First-principles data

trigonal Ge2SbAsTe5 in P3m1, No. 156, (0001) in-plane biaxial strain of +0.8%
functional: DFT-LDA
remark: doubtful: the gap is so narrow that the bands may be crossed or inverted
theoretical bandgap energy: 0.1 eV

ScSbTe3 in R3m
functional: rev-vdW-DF2
remark: doubtful: it includes the strain energy of another functional's geometry
ΔE_f: -0.7 eV per atom